Simulation summary

a N3≡Ga• dangling bond near the SiO₂/Al₀.₂₅Ga₀.₇₅N polar-face interfaces (0.6 Å into the Al0.25Ga0.75N from interface 1, the metal face, (0001), of Al0.25Ga0.75N against SiO2, total charge 0, reaction: among the atoms of Ga-H + H2O, a step that breaks Ga-H, Ga-O and O-H and forms Al-O, Ga-O and H-H) was studied in r2SCAN+rVV10 + transition-state theory with a kT/h prefactor (remark: one path at one site in one model; a more direct path may be much lower; may include a change elsewhere in the stack; not checked against measurements), where its log10 k_f (k_f in s⁻¹, ZPE-corrected) at 125 °C equals -0.5, its log10 k_f (k_f in s⁻¹, ZPE-corrected) at 400 °C equals 5.2, its zero-point-corrected log10 of the reverse reaction rate in s⁻¹ at 125 °C equals 10.1 and its zero-point-corrected log10 of the reverse reaction rate in s⁻¹ at 400 °C equals 11.5.
Within RPBE + transition-state theory with a kT/h prefactor, a Si dangling bond back-bonded to three Si atoms near the Al₂O₃/Si(001) interface (0.5 Å into the Si from interface 2, the lower (001) face of Si against Al2O3, total charge 0, reaction: Si-H + HF → Si-F + H2) (remark: one path at one site in one model; not checked against measurements) is found to have a log10 k_f (k_f in s⁻¹, ZPE-corrected) at 125 °C of 1.1, a log10 k_f (k_f in s⁻¹, ZPE-corrected) at 400 °C of 6.2, a zero-point-corrected log10 of the reverse reaction rate in s⁻¹ at 125 °C of -7.8 and a zero-point-corrected log10 of the reverse reaction rate in s⁻¹ at 400 °C of 0.9.
a Si dangling bond (three C back bonds) near the interface of SiO₂ with the polar faces of 4H-SiC (0.8 Å into the 4H-SiC from interface 1, the Si face, (0001), of 4H-SiC against SiO2, total charge 0, reaction: Si• + H2S → Si-SH + H) was studied in HISS + transition-state theory with a kT/h prefactor (remark: one path at one site in one model; more than one step, with one saddle converged; not checked against measurements), where its log10 k_f (k_f in s⁻¹, ZPE-corrected) at 125 °C equals -6.0 and its log10 k_f (k_f in s⁻¹, ZPE-corrected) at 400 °C equals 2.0.
a Ge dangling bond (backed by three Ge) near the interface of GeO2 on Ge(001) (0.9 Å into the Ge from interface 1, total charge 0, reaction: Ge-F + H2O → Ge-OH + HF) was studied in HSE06 + transition-state theory with a kT/h prefactor (remark: one path at one site in one model; an end point may not be fully relaxed; HSE06 and r2SCAN have different tops; not checked against measurements), where its log10 k_f (k_f in s⁻¹, ZPE-corrected) at 125 °C equals 4.7, its log10 k_f (k_f in s⁻¹, ZPE-corrected) at 400 °C equals 8.3, its zero-point-corrected log10 of the reverse reaction rate in s⁻¹ at 125 °C equals 5.5 and its zero-point-corrected log10 of the reverse reaction rate in s⁻¹ at 400 °C equals 8.8.
a Si dangling bond (backed by two N and one O) near the interface of SiO2 on Si3N4 (0.7 Å into the amorphous Si3N4 from interface 2, total charge +1, reaction: Si-H → bare Si + H on a nearby anion) was studied in r2SCAN + transition-state theory with a kT/h prefactor (remark: one path at one site in one model; the reactants have a lower arrangement; not checked against measurements), where its log10 k_f (k_f in s⁻¹, ZPE-corrected) at 125 °C equals -7.8 and its log10 k_f (k_f in s⁻¹, ZPE-corrected) at 400 °C equals 0.9.
a Si dangling bond (backed by three O) near the interface of SiO2 on Si(111) (model 2) (1.2 Å into the amorphous SiO2 from interface 1, total charge 0, reaction: Si• + H2 → Si-H + H) was studied in RPBE + transition-state theory with a kT/h prefactor (remark: one path at one site in one model; the same calculation in HSE06 missed its lab check), where its log10 k_f (k_f in s⁻¹, ZPE-corrected) at 125 °C equals 7.7 and its log10 k_f (k_f in s⁻¹, ZPE-corrected) at 400 °C equals 10.0.
a normal Si-N bond close to the Si(001)/Si₃N₄ interface (0.5 Å into the Si from interface 1, total charge 0, reaction: among the atoms of Si-N + HF, a step that breaks F-H and forms Si-F and N-H) was studied in HSE06 + transition-state theory with a kT/h prefactor (remark: one path at one site in one model; a more direct path may be much lower; not checked against measurements), where its log10 k_f (k_f in s⁻¹, ZPE-corrected) at 125 °C equals 6.3, its log10 k_f (k_f in s⁻¹, ZPE-corrected) at 400 °C equals 9.2, its zero-point-corrected log10 of the reverse reaction rate in s⁻¹ at 125 °C equals 5.3 and its zero-point-corrected log10 of the reverse reaction rate in s⁻¹ at 400 °C equals 8.6.
an O vacancy near the interface of Al-doped HfO2/SiO2 on Si(001) (0.2 Å into the amorphous HfO2 from interface 3, the second interface of SiO2 with HfO2, total charge 0, reaction: the O vacancy + H2 → 2 H on its cations) was studied in RPBE + transition-state theory with a kT/h prefactor (remark: one path at one site in one model; may include a change elsewhere in the stack; not checked against measurements), where its log10 k_f (k_f in s⁻¹, ZPE-corrected) at 125 °C equals 8.8, its log10 k_f (k_f in s⁻¹, ZPE-corrected) at 400 °C equals 10.7, its zero-point-corrected log10 of the reverse reaction rate in s⁻¹ at 125 °C equals 10.7 and its zero-point-corrected log10 of the reverse reaction rate in s⁻¹ at 400 °C equals 11.8.
a near-interface Si dangling bond backed by three C, Al₂O₃ on 4H-SiC(0001) (0.9 Å into the 4H-SiC from interface 1, the Si face, (0001), of 4H-SiC against Al2O3, total charge -1, reaction: among the atoms of Si-H + H in a bond of the channel, a step that breaks C-H, Si-H, O-Al and Al-O and forms Si-C, Si-H, O-Al, Al-O, Al-H, Al-O, O-Al and Al-H) was studied in r2SCAN + transition-state theory with a kT/h prefactor (remark: one path at one site in one model; a more direct path may be much lower; more than one step, with one saddle converged; not checked against measurements), where its log10 k_f (k_f in s⁻¹, ZPE-corrected) at 125 °C equals 4.2, its log10 k_f (k_f in s⁻¹, ZPE-corrected) at 400 °C equals 8.0, its zero-point-corrected log10 of the reverse reaction rate in s⁻¹ at 125 °C equals -28.9 and its zero-point-corrected log10 of the reverse reaction rate in s⁻¹ at 400 °C equals -11.6.
a near-interface Si dangling bond with Si-Ge, Si-O and Si-Si back bonds in the stack of SiO₂ on Si₀.₅Ge₀.₅(001) biaxially strained to match Si (0.7 Å into the Si0.5Ge0.5 from interface 2, total charge 0, reaction: Si-H + H2O → Si-OH + H2) was studied in r2SCAN + transition-state theory with a kT/h prefactor (remark: one path at one site in one model; an end point may not be fully relaxed; not checked against measurements), where its log10 k_f (k_f in s⁻¹, ZPE-corrected) at 125 °C equals -4.5, its log10 k_f (k_f in s⁻¹, ZPE-corrected) at 400 °C equals 2.9, its zero-point-corrected log10 of the reverse reaction rate in s⁻¹ at 125 °C equals -5.1 and its zero-point-corrected log10 of the reverse reaction rate in s⁻¹ at 400 °C equals 2.5.
a regular O atom near the interface of SiO2 on Si0.75Ge0.25(001) strained to Si (0.3 Å into the Si0.75Ge0.25 from interface 1, total charge +1, reaction: H in a bond of the channel → H on the interface's O) was studied in r2SCAN + transition-state theory with a kT/h prefactor (remark: one path at one site in one model; not checked against measurements), where its log10 k_f (k_f in s⁻¹, ZPE-corrected) at 125 °C equals -7.7, its log10 k_f (k_f in s⁻¹, ZPE-corrected) at 400 °C equals 1.0, its zero-point-corrected log10 of the reverse reaction rate in s⁻¹ at 125 °C equals -2.9 and its zero-point-corrected log10 of the reverse reaction rate in s⁻¹ at 400 °C equals 3.8.
a single O vacancy in the near-interface region of an amorphous SiO₂/(2̄01)-oriented β-Ga₂O₃ structure (1.5 Å into the amorphous SiO2 from interface 1, total charge +1, reaction: among the atoms of Si-H-Si, a step that breaks Ga-O, O-Si and Si-H and forms Ga-O, Ga-O and O-H) was studied in r2SCAN + transition-state theory with a kT/h prefactor (remark: one path at one site in one model; a more direct path may be much lower; may include a change elsewhere in the stack; not checked against measurements), where its log10 k_f (k_f in s⁻¹, ZPE-corrected) at 125 °C equals -23.0, its log10 k_f (k_f in s⁻¹, ZPE-corrected) at 400 °C equals -8.1, its zero-point-corrected log10 of the reverse reaction rate in s⁻¹ at 125 °C equals -4.0 and its zero-point-corrected log10 of the reverse reaction rate in s⁻¹ at 400 °C equals 3.2.